According to PET-OMAD-S (machine-learned potential), PbBi [C2/m] (-0.8% isotropic strain within the (001) plane) (remark: doubtful: it relaxed to a cell whose proportions differ from the given one's by over 8%) has an average volume per atom of 32.7 Å3/atom.

At the PBE level, MnFeAs2O6 [Cm] (+1% isotropic strain within the (001) plane) shows a largest As–ligand distance in the first coordination shell of 1.873 Å and a strain along the (001) plane normal of -1.863 %.